Calculated properties

Formula	Symmetry	Case	Method	Remark	Total magnetic moment per atom [μ_B/atom]
MnCr2Se4	P-1	-	r²SCAN	doubtful	0.00
ZrMn2O6	P-31m	at 10 GPa	AM05+U+SOC	not the ground state	0.67
FeIr2Rh	I-4m2	-	HSE	-	1.00
Fe2P2O7	C2/m	-	PBEsol+SOC	-	0.73